Calculations on a nearest-neighbor Sn_Si–N_Si pair in silicon (net spin moment: 1 μB for charge 0, 0 μB for charge -1) with DD-r2SCAN yield a trap level E_t − E_v (0/−) of 0.95 eV and a trap depth E_c − E_t (0/−) of 0.19 eV.

Calculations on AuAl2 in Fm-3m (fluorite-type structure, in shear on (111) along [11-2], other stresses relaxed) with r²SCAN yield a minimum eigenvalue of the acoustic tensor at 14% shear strain of 15.2 GPa and a minimum eigenvalue of the acoustic tensor at 17.5% shear strain of 12.4 GPa.

With r²SCAN, we obtain for an In atom (with a share of the trapped electrons; neighbours O at 2.13, 2.16 and 2.18 Å; nearest metal Zn at 2.53 Å; 2.2 Å from the defect) at an O vacancy holding one H (charge -1; as H on metal; the missing O was bonded to 2 In and 2 Zn; nearest metals Zn at 2.1 Å, In at 2.2 Å, In at 2.3 Å, Zn at 2.8 Å and Zn at 3.0 Å) in amorphous In-Zn mixed oxide with a molar In-to-Zn ratio of 1:3 (remark: such values missed their lab check, which had only other elements; a learned potential made the glass; it may ionize in a larger cell; metals trap two of the electrons, and in HSE06 such forms are almost never as stable as charge +1) a C_Q (e²qQ/h) of ¹¹⁵In of -398 MHz and an asymmetry parameter of the nuclear quadrupole interaction of 0.42.

With RPBE ΔSCF on r2SCAN+rVV10 geometries, we obtain for a C atom (bonded to 3 C and Ir) of intact adsorbed (1,5-cyclooctadiene)(ethylcyclopentadienyl)iridium on p(2×2)-O/Ir(111) (0.25 ML, fcc hollow) (adsorbate coverage of 0.98 per nm²) (remark: its lab check passed, but had no case like this) an E_B(C 1s) (E_F = 0, calibrated to one experimental line) of 285.05 eV.

With (RPA+rSE)@PBEsol//r2SCAN+rVV10, we obtain for the reaction OH(surface) + HCl(g) → Cl(surface) + H2O(g) on partially Cl-substituted Ge(100)-(2×1) with one OH and one H per dimer and all OH on the same side of the row, 3.1 OH nm⁻² exchanged for Cl (1.28 nm² surface cell) (remark: r2SCAN+rVV10 missed its lab check on metals) an integral reaction energy at this coverage, averaged from zero coverage of -0.51 eV.

With rev-vdW-DF2, we obtain for the band of the bend of OH bonded to Si (the lower in wavenumber of 2 such; one mode per cell) at the reacting site after the step Hf-O-H* + InMe3 → Hf-O-InMe2* + CH4 (earlier: HfCl4 binds at O-H and loses Cl as HCl, then H2O replaces the grafted group's Cl with OH, releasing HCl (three times)) on α-cristobalite SiO₂(101) surface with 4.9 single silanol groups per nm² (cell area 1.6 nm²) (remark: not checked against measurements; the product may have lower forms) an IR band intensity per simulation cell (electric field along the surface normal) of 68 km/mol.

Calculations on a surface Al atom (bonded to 5 O; 1.4 Å below the adsorbate-free surface's top heavy atom; one of 2 alike) beside reacted TaBr5 (turned into Br5HOTa (with OH from the slab, with no bond to the surface)) on hydroxylated α-Al2O3(0001), with 15.3 bridging OH per nm² (coverage 0.73 per nm²) with r2SCAN on r2SCAN+rVV10 geometries (remark: other products may be lower) yield an atoms-in-molecules (AIM) charge on Al in the ground state of 2.50 e, an Al Bader charge (core-hole state, incl. hole charge) of 2.96 e and a difference between the highest and lowest initial-state Al 2p3/2 shifts of like atoms of 0.07 eV.

With r2SCAN+rVV10, we obtain for one Ar atom in amorphous Zr2Al2O7 (at one cell's bottleneck, in a ring of 4 Al, 1 Zr and 5 O atoms, centred 2.17 Å from the nearest atom of the undisturbed glass, closest contact Ar to O 2.39 Å) (remark: a learned potential made the glass; bonds of the glass change; a lower path may be missing) a length of the activated jump of 1.4 Å, a maximum host-atom displacement between the endpoints of the migration step of 2.4 Å, a hopping barrier for that one jump from its shallower minimum, using coarser settings of 1.40 eV and an E_TS − E(deeper site) for that single hop at coarser settings of 1.86 eV.

Calculations on the band of the antisymmetric Mo-N stretch of NH2 bonded to two Mo (2 modes per cell) at the reacting site after the step N2H4 → NH2* + NH2* (N2H4 dissociates at its N-N bond) on clean Mo(110) (cell area 1.1 nm²) with PBEsol (remark: the product may have lower forms) yield a d_avg of the bonds involved in the stretching mode of 2.160 Å.

With PBEsol, we obtain for BeO in the flat-layer P6_3/mmc-type hexagonal structure (planarity imposed), 25% of cation sites occupied by Mg (zero stress, one Be₃₆Mg₁₂O₄₈ special quasirandom structure (SQS)) (remark: not checked against measurements) an a lattice parameter of 2.888 Å and a cell length c of 4.618 Å.

With PBEsol on r2SCAN geometries, we obtain for the point defect Cd_Ta in hexagonal Ta₅N₆ in P6₃/mcm, No. 193 (lowest-energy inequivalent site) (remark: not checked against measurements) a solution energy of Cd relative to bulk Cd and bulk Ta of 3.60 eV.

Calculations on a nearest-neighbor V_O–Ga_Hf pair in ordered Hf₀.₅Zr₀.₅O₂ in Pc, No. 7 (O site, 2 Hf + 1 Zr neighbours at a mean 2.11 Å, net moment 1 μB at charge -2 and 0 μB at charge -3) with HSE06 (remark: it has rearranged away from the named sites; such values missed their lab check) yield a relaxation energy in charge state -2, from the equilibrium geometry of charge state -3 of 0.87 eV, a Huang–Rhys factor in charge state -2, starting from the geometry of charge state -3 of 34, an effective mode energy in charge state -2, one-dimensional -2/-3 configuration coordinate of 19 meV, a relaxation energy in charge state -3, from the equilibrium geometry of charge state -2 of 0.79 eV, a Huang–Rhys factor in charge state -3, starting from the geometry of charge state -2 of 27 and an effective mode energy in charge state -3, one-dimensional -2/-3 configuration coordinate of 21 meV.

With dielectric-dependent r2SCAN hybrid on r2SCAN geometries, we obtain for interstitial F at the As core of the 60° perfect dislocation in cubic gallium arsenide in F4̄3m, No. 216 (Burgers vector 1/2⟨110⟩, line along ⟨110⟩, glide plane (111), core structure: glide set, with a 5/7 ring and a single period, one defect per 16.0 Å of line) (remark: the same calculation in r2SCAN missed its lab check in Si; includes the potential of a charged line, which depends on the cell) a defect–dislocation interaction energy at E_F = E_g/2 above the VBM, attraction counted as positive, charge +1 at the core and -1 in bulk of 0.76 eV.

Calculations on a nearest-neighbor V_O–Sr_La pair in A-lanthanum oxide (q = +1, 4-fold coordinated O site, host O–La bond lengths 2.37–2.45 Å) with r²SCAN (remark: such values missed their lab check) yield an O 1s binding-energy shift from the defect-free crystal in the initial-state approximation (average of 3 atoms 2.2 Å from the defect center) of -0.05 eV, an O 1s binding-energy shift from the defect-free crystal in the initial-state approximation (average of 3 atoms 3.5 Å from the defect center) of -0.05 eV, an O 1s binding-energy shift from the defect-free crystal in the initial-state approximation (average of 3 atoms 3.9 Å from the defect center) of 0.21 eV, an initial-state ΔBE(O 1s) vs. defect-free crystal (single atom at r = 4.8 Å from defect center) of 0.08 eV and an O 1s binding-energy shift from the defect-free crystal in the initial-state approximation (average of 3 atoms 5.7 Å from the defect center) of 0.23 eV.

Calculations on the point defect Ba_Al in yttrium aluminum garnet (YAG) (Wyckoff 24d, CN = 4 (O), d_avg = 1.77 Å, optimal growth conditions for incorporation, μ_Ba = μ_Ba(element) + (-5.18 eV), μ_Al = μ_Al(element) + (-6.85 eV)) with r2SCAN with HSE06 band edges (remark: not converged with the cell's size; not checked against measurements) yield a formation energy in the +1 charge state with the Fermi level at the valence band maximum of 4.02 eV.

With optB88-vdW//rev-vdW-DF2, we obtain for the reaction SiH3CH3* → CH3* + SiH3* on Si-terminated IrSi(011) (axes b < a < c) precovered with 5.1 F per nm² (surface cell area 1.57 nm²) (remark: not checked against measurements; it may split as it lands) a surface reaction energy ΔE, each adsorbate in its own cell of -0.50 eV.

Calculations on a free-standing (001) slab of polar orthorhombic (Pca21) Hf₀.₅Zr₀.₅O₂ with 6 cation layers (polar axis c, Hf and Zr in alternate planes, 1×2 cell, with 2 × (OH⁻ added on the positive face and H⁺ added on the negative face), doped with 1 Y for Hf and 1 interstitial H per 53 Å² cell, dopants in the outermost cation layer at the polarization's negative face) with r2SCAN on r2SCAN+rVV10 geometries (remark: not checked against measurements; sensitive to the arrangement of H) yield a ΔE_vac(doped) − ΔE_vac(undoped) with ΔE_vac taken as positive minus negative polar face of 0.24 eV.

Calculations on NH₂NH adsorbed on CH₂CHCH₂-precovered Rh(211) with 2.8 CH₂CHCH₂ per nm² (surface cell area 1.07 nm²) with rev-vdW-DF2 (remark: the layer rearranges into a higher form than its reference, and a lower one may exist) yield a net Bader charge of the adsorbate of -0.22 e, a work function change upon adsorption, ΔΦ of -0.54 eV and a wavenumber of the stiffest harmonic adsorbate mode of 3350 cm⁻¹.

With r2SCAN + Landauer transport, we obtain for Zn at the (11-24)[1-100] symmetric tilt grain boundary in hcp Ru (substituting for Ru, 3.1 solute atoms per nm²) (remark: this method missed its lab check on pure metals' clean boundaries; may not be converged) an excess specific resistance relative to the clean boundary of -0.060 fΩ m², an areal resistance of 0.683 fΩ m², an average probability of electron reflection of 54.6 % and an area-normalized Landauer conductance of 0.7995 ×10¹⁵ S/m².

Calculations on a nearest-neighbor Ta_Hf–Sr_Hf pair in orthorhombic hafnium oxide in Pca2₁, No. 29 (charge 0, spin 1/2, about C1 symmetry, nucleus: O with 1 O at 2.08 Å and 4 Hf at 2.19 to 2.31 Å, 2.08 Å from the atom with the most spin) with HSE06 (remark: this charge is never the stable one; the electron may be partly the host's own) yield an oxygen-17 hyperfine interaction tensor eigenvalue closest to zero of -15.9 MHz, a ¹⁷O A-tensor eigenvalue of intermediate magnitude of -16.4 MHz, a ¹⁷O A-tensor eigenvalue of largest magnitude of -192 MHz and a core-polarization contribution to the ¹⁷O isotropic hyperfine coupling constant of 49.9 MHz.

Calculations on interstitial hydrogen near the interface between Al₂O₃ and Si(001) (0.0 Å into the amorphous Al2O3 from interface 2, the lower (001) face of Si against Al2O3, bonded to 1 Si at charge +1, bonded to 1 Si at charge -1) with HSE06 (remark: one site in one model) yield a total spin moment in charge state +1 of 0.00 μ_B, a closest-neighbor bond length of the H atom, to Si, charge state +1 of 1.484 Å and an intrinsic atomic orbital charge, H atom, q = +1 of -0.06 e.

Calculations on gaseous CuCp(NMe3) (name: (cyclopentadienyl)(trimethylamine)copper) with binary-encounter-Bethe (BEB) theory on G0W0 levels//ωB97X-D3(BJ) (remark: not checked against measurements) yield a total cross section for ionization by electron impact at 8 eV of 0.405 Å², a total cross section for ionization by electron impact at 10 eV of 1.31 Å², a total cross section for ionization by electron impact at 12 eV of 2.32 Å², a total cross section for ionization by electron impact at 15 eV of 4.90 Å², a total cross section for ionization by electron impact at 20 eV of 10.4 Å² and a total cross section for ionization by electron impact at 30 eV of 18.8 Å².

Calculations on a surface Ni atom (bonded to 4 Si, and to S of the adsorbate; 0.3 Å above the adsorbate-free surface's top heavy atom) beside intact adsorbed BuSH on clean NiSi(010) slab (Miller indices referred to the Pnma cell with b shortest) (adsorbate coverage of 0.89 per nm²) with PBEsol ΔSCF on r2SCAN+rVV10 geometries (remark: its lab check passed, but had no case like this; the thin slab distorts; the surface is metastable, as it has a lower form; at best metastable, as a reacted form is lower) yield a Ni 2p3/2 CLS relative to the substrate component of -0.61 eV.

Calculations on three-coordinated Ge defect (2 × Ge, 1 × O neighbors) near the interface of Ge(001) with HfO₂ (0.4 Å into the Ge from interface 2, the lower (001) face of Ge against HfO2, total charge 0, reaction: among the atoms of Ge-H + HF, a step that breaks Ge-H, O-Hf, Hf-O, O-H and Hf-F and forms Ge-F, Hf-O and H-H) with r²SCAN (remark: one path at one site in one model; an end point may not be fully relaxed; may include a change elsewhere in the stack; not checked against measurements) yield a relative energy of the final state (zero = neutral passivated site alone + HF gas) of -0.06 eV.

Calculations on an O atom (neighbours Ga at 1.83 Å (which has 4 O), Ga at 1.87 Å (4 O), Zn at 1.93 Å (4 O)) in amorphous mixed oxide of indium, gallium and zinc in the atomic proportions 1:2:1 (defect-free quenched configuration #7, spectral broadening 1 eV, measured ZnO peak used as the energy calibration standard) with r2SCAN with a full core hole (remark: such values missed their lab check; a learned potential made the glass) yield an onset energy of the oxygen K-edge NEXAFS spectrum at the 0.25 Mb level of 533.09 eV, an intensity-weighted mean energy of the O K-edge absorption (528–548 eV) of 538.65 eV, a 1st peak energy in O K-XANES (of 2 peaks) of 535.5 eV and an O K-edge NEXAFS peak energy (2nd peak out of 2) of 543.8 eV.

With PBEsol on rescaled r2SCAN geometries, we obtain for a freestanding (001) thin film (t = 1.34 nm) of orthorhombic AlCu₃ in Pmmn, No. 59 (a shorter than b, 12 atomic layers, Al/Cu-terminated on both faces, cut 0.77 Å above the next Cu layer, 300 K, current along [010]) (remark: not checked against measurements) a ballistic electrical conductance per unit width with a rigid -0.2 eV shift of the Fermi level of 13.5 G₀/nm, a ballistic electrical conductance per unit width with a rigid -0.1 eV shift of the Fermi level of 12.6 G₀/nm, a ballistic electrical conductance per unit width with a rigid +0.1 eV shift of the Fermi level of 14.1 G₀/nm and a ballistic electrical conductance per unit width with a rigid +0.2 eV shift of the Fermi level of 14.4 G₀/nm.

Calculations on the reactant complex (RC) for the ligand-exchange reaction Ta(CH₃)₃Cl₂ + SiCl(CH₃)₃ → Ta(CH₃)₂Cl₃ + Si(CH₃)₄ in the gas phase (multiplicity: singlet) with PBE0-D3(BJ)//ωB97X-D3(BJ) (remark: not checked against measurements) yield a H(298 K) − ΣH(free reactants, 298 K) of -13.3 kJ/mol.

Calculations on a nearest-neighbor V_O–N_O pair in rutile germanium dioxide (charge 0, spin 1/2, about C2v symmetry, nucleus: N with 3 Ge at 1.80 to 1.88 Å, part of the defect, 4.37 Å from the atom with the most spin) with HSE06 (remark: this charge is never the stable one) yield a ¹⁴N isotropic hyperfine coupling constant of 46.1 MHz, a nitrogen-14 anisotropic hyperfine parameter (A∥ − a)/2 of 3.49 MHz, a ¹⁴N quadrupole coupling constant e²qQ/h of -5.38 MHz, a nuclear quadrupole coupling asymmetry η of 0.09, a spin density integrated over the atom's Voronoi cell of 0.075 electrons and an integrated s spin density inside the atomic PAW sphere of 0.015 electrons.

Calculations on B interstitial defect near the interface between SiO₂ and the underlying Si₃N₄ (1.1 Å into the amorphous Si3N4 from interface 2, bonded to 1 N + 2 O at charge +3, bonded to 1 N + 1 O + 1 Si at charge -1) with TASK (remark: one site in one model; a metastable level in HSE06; includes a wider rearrangement of the stack; the same calculation in HSE06 missed its lab check) yield a trap energy E_T − E_V for the +1/0 transition, with respect to the a-Si₃N₄ valence band of 2.62 eV.

With RPBE//rev-vdW-DF2, we obtain for the reaction Al(N(CH3)2)2* → Al(N(CH3)2)* + N(CH3)2* on Al-terminated D023-ZrAl3(110) an E_a from the adsorbed reactant of 0.84 eV.

With PBEsol, we obtain for the Si adatom on Ni/Si-terminated δ-Ni2Si(101) (most stable bulk-truncated termination) (remark: not checked against measurements) a 300 °C effective formation energy referred to the bulk crystal at stoichiometry of 0.19 eV.

Calculations on the point defect Ge_As in aluminum arsenide (q = +1, 2 unpaired spins) with r²SCAN (remark: rough, as its electronic state depends on the k-points; sensitive to a small gap between the defect's levels) yield a bond-stretching force constant k between Ge and its nearest Al neighbor of 7.5 eV/Å² and a radial force constant k_r between Ge and each of the 2nd to 4th closest neighbouring Al atoms of 3.1 eV/Å².